* γ-CaSO4 [P6422, hexagonal]: DD-r2SCANH computed widest gap near the Fermi level 10.38 eV, computed gap between filled and empty levels 10.38 eV
* CaLa2Ni4Ga2 [C2/m, monoclinic]: DFT (LDA) (remark: doubtful: it includes the strain energy of another functional's geometry) formation energy -0.46 eV/atom
* NbPt3Al2 [P4/mmm]: MACE-MPA-0 (machine-learned potential) shear modulus (Hill average) 72.67 GPa, Young's modulus (Hill average) 195.2 GPa, elastic constant C11 279.3 GPa, elastic constant C12 158.6 GPa, elastic constant C13 178.3 GPa, elastic constant C33 272.6 GPa
* Sr2PtCu3Ge4 [C222, orthorhombic], point defect Al(Ge) (site 3 of 3), 1 in 12: r2SCAN+SOC density of states within about 0.4 eV of the Fermi level 0.405 states/eV per atom
* InAlPAs [Pmn21], (100) surface, 8.2 Å film: DFT-r2SCAN electron affinity 3.92 eV
* ordered Cd0.4Zn0.6O [R-3m, rhombohedral], point defect Mg(Zn) (site 1 of 2), 1 in 12: DFT-r2SCAN computed widest gap near the Fermi level 0.773 eV, computed gap between filled and empty levels 0.773 eV; vs measured: Cd0.4Zn0.6O (alloy, wurtzite, P63mc): optical gap 2.95 eV (direct, electrodeposited polycrystalline film, optical transmission)
* Zr3CN [R3m, rhombohedral], neutral point defect V(C), 35-atom cell, from the pure elements: DFT-HSE06 (remark: doubtful: it includes the strain energy of another functional's geometry) formation energy 2.54 eV
* rhombohedral Ni3S2, (0001)-oriented surface, 4.7 Å film: DFT (LDA) density of states within about 0.2 eV of the Fermi level 1.237 states/eV per atom
* Sr2Pt3InGe4 [P-4m2, tetragonal], neutral point defect Pt(Ge) (site 2 of 3), 30-atom cell: r2SCAN+SOC density of states within about 0.4 eV of the Fermi level 0.402 states/eV per atom
* SnTe2 [P-3m1, trigonal]: r2SCAN+D3(BJ) density of states within about 0.4 eV of the Fermi level 0.501 states/eV per atom
* NaScBi2O6 [R3, rhombohedral]: SevenNet-0 (machine-learned potential) bulk modulus 85 GPa
* CoCNO2H5Cl2 [C2/c, monoclinic]: DFT-r2SCAN largest spin moment on one atom 2.603 μB